Computed values

Crystal & System & Functional & Remark & Theoretical transition-state bandgap of the thin slab with surface states [eV] \\
\hline
α-cristobalite SiO2(101) slab terminated by 4.9 single Si–OH groups per nm² of surface & etch step (*O)SiF3 + CH3F(g) → *OCH3 + SiF4(g) (CH3F breaking the last Si-O back bond; once the site has reacted with 2 HF), A_cell = 1.63 nm² & HSE06-D3(BJ)//r2SCAN+rVV10 & the saddle covers only a later part of the step & 4.27 \\